First-principles data

compound & symmetry & system & method & calculated smallest valence-to-conduction band gap at the same k-point [eV] \\
\hline
Ca4Bi2O & I4/mmm & +4.5% biaxial strain in the (100) plane & LDA & 0.587 \\
Cu3PS4 & I-42m & - & HSE06 & 2.354 \\
RbAuSe & Cmcm & -2% biaxial strain in the (001) plane & HSE06 & 3.013 \\
Cd3HfSe2Br6 & P2_1/c, No. 14 & same cell size and shape as Hg3HfSe2Br6 & HSE06 & 3.376 \\